First-principles data

r2SCAN gives Cl_i at the Si0.5Ge0.5/Si(001) heterointerface (impurity sheet density 1.69×10¹⁴ cm⁻²) (remark: the alloy is an ordered stand-in) an interstitial energy in the silicon interior with respect to the main interface site of 0.09 eV, an energy difference, interfacial interstitial minus principal interface site of 0.00 eV and an interstitial energy in the Si0.5Ge0.5 interior with respect to the main interface site of 0.02 eV.

HSE06 gives As_Si substitutional defect at the Si(001)-SiO2 interface, abrupt-interface model (impurity sheet density 1.69×10¹⁴ cm⁻²) (remark: energies inside the oxide are probably several eV too high; an idealized interface; this method failed its lab check) an energy on the substitutional site in the interior of Si relative to the main interface site of 0.01 eV, an E_rel (substitutional, Si atomic layer 2, main interface site = 0) of 0.00 eV and a ΔE (substituting for Si in bulk SiO2, relative to the main interface site) of 6.07 eV.

r2SCAN gives N in place of Ge or Si at the interface of Si on Si0.75Ge0.25(001) (1.66×10¹⁴ per cm²) (remark: another sort of site lies lower; the alloy is an ordered stand-in; a nearly equal site gives another shift) an energy at the Ge site in the second atomic layer of Si0.75Ge0.25 relative to the main interface site of 0.04 eV, an energy at the Si site in the second atomic layer of Si0.75Ge0.25 relative to the main interface site of 0.00 eV, an energy difference ΔE for Si-site substitution in the first Si0.75Ge0.25 atomic layer, measured from the main interface site of 0.06 eV, an energy difference, interfacial interstitial minus principal interface site of -0.38 eV, an E_rel (substitutional, Si atomic layer 2, main interface site = 0) of 0.14 eV and an energy on the substitutional site in the interior of Si relative to the main interface site of 0.12 eV.

HSE06 gives Cl as an interstitial at the interface of WSi2(110) on Si(001) (1.12×10¹⁴ per cm²) (remark: another sort of site lies lower; an idealized interface; the same calculation in r2SCAN failed its lab check) an interstitial energy in the silicon interior with respect to the main interface site of 2.82 eV, an energy difference, interfacial interstitial minus principal interface site of 0.00 eV, an energy difference ΔE for Si-site substitution in the first WSi2 atomic layer, measured from the main interface site of -0.07 eV and an interstitial energy in the WSi2 interior with respect to the main interface site of 8.73 eV.